First-principles data

When a Mg-on-Si substitution (Mg$_{\mathrm{Si}}$) in SiO$_2$ (silicon(IV) oxide) in P6$_3$22 (x_Mg = 25%) is calculated with PBEsol+SOC, the net magnetic moment of the simulation cell (spin only) is 1.999 Bohr magnetons, the largest single-site spin moment (m$_{max}$) is 0.448 Bohr magnetons and the magnitude of the largest atomic orbital magnetic moment is 0.007 Bohr magnetons.
We ran r2SCAN+rVV10 on Zr$_6$CN in P$\bar{3}$1c and found that its mean density of states in a window of roughly ±0.4 eV centred on E$_F$ is 0.814 states/eV per atom.
When the LiBaBi (100) surface in P4/nmm (12.4 Å slab) is calculated with HSE06, the conduction band minimum below the vacuum level is 1.93 eV.
When the K2NiF4-type calcium orthosilicate (001) surface in I4/mmm (17.4 Å slab) is calculated with HISS, the conduction band minimum below the vacuum level is 0.63 eV.
When a free-standing 2D crystal of SnGeSTe in Pm (1-layer) is calculated with rVV10, the energy of cleavage is 0.59 J m-2.
When a neutral P-on-Sb antisite (P$_{\mathrm{Sb}}$) in La$_4$SbP$_2$Se in P2/m (32 atoms per supercell) is calculated with r2SCAN, the mean density of states in a window of roughly ±0.4 eV centred on E$_F$ is 0.302 states/eV per atom.
When As substituting for Pb in Sc3BPb in R-3m (1 in 7) is calculated with vdW-DF3-opt1, the substitution energy is -0.46 eV.
We ran PET-MAD-S 1.6 (machine-learned potential) on Pt$_8$Pd in I4/mmm and found that its shear modulus (VRH average) is 31.18 GPa, its Young's modulus (Voigt–Reuss–Hill average) is 89.14 GPa, its elastic stiffness constant C$_{11}$ is 263.4 GPa, its elastic stiffness constant C$_{12}$ is 175.8 GPa, its elastic stiffness constant C$_{13}$ is 194.2 GPa and its elastic stiffness constant C$_{33}$ is 238.3 GPa.
When NaLiTe in P4/nmm is calculated with rMS-RPBEl, the average electron effective mass is 0.47 mₑ.
We ran HSE06 on an oxygen dopant on a fluorine site in RhNaFr2F6 in #225 (1 in 18) and found that its theoretical max. energy gap near E$_F$ is 1.913 eV, its theoretical HOMO-LUMO gap is 0.000 eV, its net magnetic moment of the simulation cell (spin only) is 1 Bohr magnetons and its largest single-site spin moment (m$_{max}$) is 0.587 Bohr magnetons.
We ran PBEsol on the B19 TiPt (110) surface (8.2 Å slab) and found that its mean density of states in a window of roughly ±0.2 eV centred on E$_F$ is 0.909 states/eV per atom.
When the (010) surface of Ba5Bi2O2 in C2/m (8.3 Å film) is calculated with MACE-MPA-0+D3(BJ) (machine-learned potential), the surface energy σ is 0.48 J m-2.
When the RbGaSbH (11$\bar{2}$0) surface in P3m1 (10.9 Å slab) is calculated with HISS, the conduction band minimum below the vacuum level is 2.34 eV.
When a Rb-on-Sr substitution (Rb$_{\mathrm{Sr}}$) (10-fold site) in Sr$_3$TiO$_5$ in I4/mcm (site fraction 1/12) is calculated with r2SCAN, the a-axis length is 6.953 Å, the unit cell dimension c is 11.42 Å, the mean distance between the dopant and its 10 nearest neighbours is 3.028 Å and the atomic volume change ΔΩ/Ω$_0$ is 1.428 %.
When MgZn$_4$SeTe$_4$ in Cm is calculated with r2SCAN, the hole effective mass (harmonic mean over directions) is 0.284 mₑ.
When a neutral N vacancy in Hf2N in Pnnm (24-atom cell, N-rich) is calculated with HSE06 (remark: doubtful: it includes the strain energy of another functional's geometry), the formation energy is 3.71 eV.